Simulation summary

[r2SCAN] Sr3P14 [P21/c], (100) surface: surface energy per unit area = 0.3 J/m2
[HSE06] greenockite (cadmium sulphide): theoretical minimum direct band gap = 2.23 eV; vs expt.: band gap 2.4 eV (295 K)